DFT results

With r2SCAN+rVV10, we obtain for GdInO₃(101̄0) [P6₃cm] deposited on ScN(100) [Fm3̄m] an ideal work of separation (W_sep) of 1.13 J/m^2, a d_min (film–substrate) of 2.20 angstrom and an interface dipole of -0.190 eV.

With r2SCAN+rVV10, we obtain for Pnma Ir3Si4(100) on P63/mmc Mg(0001) an ideal work of separation (W_sep) of 2.17 J/m^2, a d_min (film–substrate) of 2.61 angstrom and a work function difference (Ir₃Si₄ minus Mg) of 0.832 eV.

Calculations on GaS(0001) [P6₃/mmc] deposited on CdZnTe₂(112) [P4̄m2] [zincblende (110)] with r2SCAN+rVV10 yield an ideal work of separation (W_sep) of 0.170 J/m^2, a d_min (film–substrate) of 3.64 angstrom and an interface dipole of -0.0456 eV.

Calculations on Fm-3m K2O(110) on P21/m HfSe3(001), fit 2 with r2SCAN+rVV10 yield an ideal work of separation (W_sep) of 0.606 J/m^2, a d_min (film–substrate) of 3.32 angstrom and an interface dipole of -2.71 eV.